Simulation summary

DFT (r2SCAN) run on TlAgF4 [R-3m] finished: net magnetic moment = 0.00 μB per atom
DFT (r2SCAN) run on NiPd2Hg [P4/mmm, no. 123] finished: net magnetic moment = 0.00 μB per atom